Computed values

r²SCAN with semicore states predicts that an O atom (bonded to 2 In and 1 Ga at 1.84 to 2.11 Å) in amorphous InGaZnO4 (cooled at 270 K/ps) (defect-free, quenched sample 7) (remark: such values missed their lab check; a learned potential made the glass) has a ¹⁷O C_Q of 6.02 MHz.